First-principles data

Within PBEsol, Mn₃FePt₂Al₆ (I4mm, no. 107) is found to have a DOS within ~0.4 eV of E_F of 0.683 states/eV per atom, a spin polarisation near the Fermi level of -52.40 %, a largest atomic spin magnetic moment of 1.680 μ_B and an excess enthalpy over a mechanical mixture of P4/mmm Fe₂PtAl₃ and P4/mmm Mn₂PtAl₃ of 3.725 meV/atom.